| compound | method | remark | result |
|---|---|---|---|
| a-SiSrOxNy (Si:Sr = 89:11, O:N = 67:33) | r2SCAN meta-GGA | a learned potential made the glass | static k value 6.44 |
| a-La0.87Si0.13O1.565 | r2SCAN meta-GGA | a learned potential made the glass | static k value 23.5 |
| amorphous Zn46Ge29Sn25 oxide | r2SCAN with HSE06's shift | a learned potential made the glass | refractive index at 633 nm 1.958 |
| a-HfSiOxNy (Hf:Si = 92:8, O:N = 84:16) | r2SCAN with HSE06's shift | a learned potential made the glass | theoretical band gap energy by the Tauc method 4.26 eV; refractive index at 633 nm 2.182 |
| a-Zr0.63Al0.22Si0.08Hf0.07O1.89 | r2SCAN with HSE06's shift | a learned potential made the glass | theoretical band gap energy by the Tauc method 5.23 eV; refractive index at 633 nm 2.047 |
| a-Hf0.62Si0.19Sc0.13Al0.06O1.905 | r2SCAN with HSE06's shift | a learned potential made the glass | theoretical band gap energy by the Tauc method 5.66 eV; refractive index at 633 nm 1.946 |
| a-Sb0.48Se0.52 | r2SCAN with HSE06's shift | a learned potential made the glass | refractive index at 1550 nm 3.684 |
| a-Ti0.88Ta0.12O2.06 | r2SCAN+rVV10 | a learned potential made the glass | mass density 4.550 g/cm^3; E-modulus 118 GPa; average cation coordination number 5.66; average bond length 1.945 Å; ΔE_f -3.25 eV/atom |
| Ni0.55Ir0.18Ta0.09P0.18 metallic glass | r2SCAN meta-GGA | a learned potential made the glass | mass density 11.96 g/cm^3; mean coordination 11.5; average bond length 2.546 Å; ΔE_f -0.306 eV/atom |
| amorphous Hf60Al26La14 oxide | r2SCAN meta-GGA | a learned potential made the glass | static k value 17.4 |
| amorphous As33Sb28Se23S16 | r2SCAN+rVV10 | a learned potential made the glass | mass density 4.788 g/cm^3; E-modulus 21.8 GPa; mean coordination 2.65; average bond length 2.554 Å; ΔE_f -0.0518 eV/atom |
| a-AlBOxNy (Al:B = 67:33, O:N = 76:24) | r2SCAN meta-GGA | a learned potential made the glass | static k value 7.22 |
| a-In0.77Ga0.23Ox | r2SCAN+rVV10 | a learned potential made the glass | mass density 6.605 g/cm^3; E-modulus 107 GPa; average cation coordination number 5.45; average bond length 2.113 Å; ΔE_f -1.83 eV/atom |
| amorphous Al59Zr26Hf10Y5 oxynitride with 26% N | r2SCAN with HSE06's shift | a learned potential made the glass | theoretical band gap energy by the Tauc method 3.84 eV; refractive index at 633 nm 2.048 |
| a-Hf0.73Ti0.19Sc0.08O1.96 | r2SCAN+rVV10 | a learned potential made the glass | mass density 8.028 g/cm^3; E-modulus 131 GPa; average cation coordination number 6.22; average bond length 2.075 Å; ΔE_f -3.65 eV/atom |
| a-Si0.82Y0.18O1.91 | a learned potential | - | mass density 2.675 g/cm^3; atomic density 67.36 atoms/nm³; average cation coordination number 4.369 |
| a-Ge0.29Te0.37Se0.28S0.06 | r2SCAN+rVV10 | a learned potential made the glass | mass density 4.755 g/cm^3; E-modulus 20.0 GPa; mean coordination 2.61; average bond length 2.512 Å; ΔE_f -0.0772 eV/atom |
| a-Si0.5Al0.4Ge0.1O1.8 | r2SCAN+rVV10 | a learned potential made the glass | mass density 2.741 g/cm^3; E-modulus 87.5 GPa; average cation coordination number 4.12; average bond length 1.702 Å; ΔE_f -2.89 eV/atom |
| hafnium aluminum lanthanum titanium oxide glass (Al/(Hf+Al+La+Ti) = 0.25, La/(Hf+Al+La+Ti) = 0.23, Ti/(Hf+Al+La+Ti) = 0.19) | r2SCAN with HSE06's shift | a learned potential made the glass | theoretical band gap energy by the Tauc method 4.58 eV; refractive index at 633 nm 2.023 |
| a-Ga0.4In0.31Hf0.29O1.645 | r2SCAN+rVV10 | a learned potential made the glass | mass density 7.038 g/cm^3; E-modulus 117 GPa; average cation coordination number 5.39; average bond length 2.046 Å; ΔE_f -2.48 eV/atom |
| a-Ti0.65Ba0.35O1.65 | r2SCAN+rVV10 | a learned potential made the glass | mass density 4.527 g/cm^3; E-modulus 73.9 GPa; average cation coordination number 6.26; average bond length 2.315 Å; ΔE_f -3.37 eV/atom |
| a-Si0.68Ca0.25Zn0.07O1.68 | r2SCAN with HSE06's shift | a learned potential made the glass | theoretical band gap energy by the Tauc method 5.87 eV; refractive index at 633 nm 1.565 |
| a-Si0.57Y0.3B0.13O1.785 | r2SCAN meta-GGA | a learned potential made the glass | static k value 8.14 |
| a-La0.8Zr0.13Hf0.07O1.6 | r2SCAN+rVV10 | a learned potential made the glass | mass density 6.373 g/cm^3; E-modulus 86.6 GPa; average cation coordination number 6.46; average bond length 2.400 Å; ΔE_f -3.69 eV/atom |